DFT results

Task: estimate the Boltzmann equation in r²SCAN+U result for MnF4 (I-42d, No. 122) (temperature: 300).
Answer: ratio of the best direction's lattice thermal conductivity to the worst's at 300 K by the Boltzmann equation in r2SCAN+U 1.34, mean width of the phonons, as a share of their frequency, at 300 K by the Boltzmann equation in r2SCAN+U 5.5 % and share of the lattice thermal conductivity that is tunnelling between modes at 300 K by the Boltzmann equation in r2SCAN+U 51 %